Computed values

compound  space group  case  functional  remark  result  measured
beta-TiCu3  -  uniaxial [100] strain of -1.5%, laterally clamped  r²SCAN  without LO-TO splitting  ω_max(Γ) 285 cm-1  -
Ba3GaN3  P63/m  -  r²SCAN  -  lowest Γ-point phonon frequency excluding acoustic modes (imaginary reported as negative) 67.15 cm-1; orientation-averaged phonon thermal conductivity at 300 K 2.382 W/mK; lattice contribution to the thermal conductivity normal to the c axis at 300 K 1.873 W/mK; κ_L,c(300 K) 3.400 W/mK; mean κ_lat of the monoisotopic crystal at T = 300 K 2.387 W/mK  -
Ga6P3Sb2As  Cm  -  r2SCAN+rVV10  -  harmonic average of the effective mass of holes over crystal directions 0.185 m₀; ΔE_mix vs. Cm Ga2PAs and Cm Ga2PSb 3.352 meV/atom  -
Mg3Zn4S5Se2  R3m  [0001]–[11-20] shear strain: +2.4%  HSE  -  computed min. direct gap 2.944 eV; elastic strain energy 0.776 meV/atom; shearing stress 0.470 GPa  -
Mo2Co3Cu  P-6m2  -  GGA-PBEsol  doubtful; without LO-TO splitting  ω_max(Γ) 287 cm-1  -
β-trisilicon tetranitride  P63/m  under 3 GPa  DD-RSH-CAM  -  computed band-gap energy 7.05 eV  Si3N4 (amorphous) at ambient pressure: band gap = 5.0 eV (298 K)
Mg4S2SeTe  I-42m  -  SevenNet-l3i5 (machine-learned potential)  -  lowest Γ-point phonon frequency excluding acoustic modes (imaginary reported as negative) 87.25 cm-1  -
Hg2Zn2Se3Te  R3m  -  GGA-PBEsol  -  ΔE_f -0.35 eV per atom  -